{"compound": "RuSi", "space_group": "Pm-3m", "system": "I trapped at a vacancy of Ru, I next to 8 Si and 6 Ru", "method": "r2SCAN", "smallest ħω of the three localized I modes in a rigid host lattice [meV]": 16, "energy quantum of the second-highest of the three localised iodine vibrations with the host held fixed [meV]": 16, "energy of the highest of the three local vibrational modes of I in a frozen host lattice [meV]": 16}
{"compound": "TiSi2", "space_group": "Fddd", "system": "I migration by the interstitial mechanism, at rest I takes a site of Si and pushes that atom out, with a the shortest axis and c the longest, at the highest saddle for diffusion within the (010) plane, I next to 4 Ti and 6 Si, host Si displaced off the lattice sites", "method": "r2SCAN", "lower vibrational energy ħω of I perpendicular to the migration path (host atoms fixed) [meV]": 16, "energy ħω of the higher of the two I modes transverse to the diffusion path (frozen lattice) [meV]": 26}